DFT results

* PbSnS<sub>2</sub> [#166]: r2SCAN volume 25.4 Å³ per atom
* CuGe2 [I4/mcm], started as Fmmm: PBE volume 16.8 Å³ per atom
* Cs<sub>2</sub>LiGaI<sub>6</sub> [#123]: PBE volume 42.7 Å³ per atom
* TaWC<sub>2</sub> [#166]: PET-OMat-S (machine-learned potential) volume 10.8 Å³ per atom
* GeSi<sub>5</sub> [#156]: GFN1-xTB (tight binding) volume 22.3 Å³ per atom
* InCuO [P-42m]: MACE-MPA-0 (machine-learned potential) volume 17.9 Å³ per atom
* ordered Sn<sub>0.5</sub>Si<sub>0.5</sub>O<sub>2</sub> [#216]: PBEsol+U volume 22.4 Å³ per atom
* HfWTi2C4 [C2/m]: PBE volume 10.8 Å³ per atom